Compound & Symmetry & System & Functional & E$_{form}$ [eV/atom] \\
\hline
Y8OsSi7O28 & Cm & - & r2SCAN0 & -3.38 \\
cubic AlCs$_{3}$F$_{6}$ & - & - & r2SCAN+rVV10 & -3.46 \\
GaMg$_{7}$ & Pmmn, no. 59 & - & r²SCAN & -0.04 \\
Sc$_{2}$YS$_{4}$ & Cmcm, no. 63 & - & r²SCAN & -2.27 \\
2H delafossite AlAuO$_{2}$ & - & - & r2SCAN+U+rVV10 & -2.15 \\
ErCuW2O8 & P2/c & - & r²SCAN & -2.48 \\
Al$_{32}$Cu$_{16}$F & Fmmm, no. 69 & spin-paired calculation & r²SCAN & -0.22 \\
CdBa$_{3}$O & I4/mcm, no. 140 & - & r2SCAN+rVV10 & -1.28 \\